Calculated properties

[DFT-r2SCAN] hexagonal niobium disilicide (space group P6₂22), interstitial Na (Naᵢ) diffusion: Bader charge of Na (at the transition state) = 0.72 e, magnetic moment of Na (at the transition state) = 0 μB, relaxation volume (at the transition state) = 24.9 Å³, shortest Na-Si distance (at the transition state) = 2.62 Å, shortest Na-Nb distance (at the transition state) = 2.73 Å
[DFT-r2SCAN] Na_Ta in a-Ta₄N, average over sites (remark: a learned potential made the glass): Bader charge of Na = 0.73 e, Bader volume of Na = 6.8 Å³, magnetic moment of Na = 0 μB, distance from Na to its nearest atom = 2.25 Å
[DFT-r2SCAN] Ru2Al3 (space group I4/mmm), Na migration by the vacancy mechanism, on Al's site, paired with a vacancy of Al: Bader charge of Na (in the lowest state) = 0.74 e, magnetic moment of Na (in the lowest state) = 0 μB, relaxation volume (in the lowest state) = -1.4 Å³, shortest Na-Al distance (in the lowest state) = 2.64 Å, shortest Na-Ru distance (in the lowest state) = 2.65 Å